Computed values

With r2SCAN, we obtain for Ba4Bi3 (space group I-43d) (biaxially strained by +1.5% in the (111) plane, cell otherwise fixed) an E_strain of 2.953 meV atom⁻¹ and a mean in-plane stress (negative in compression) of 0.825 GPa.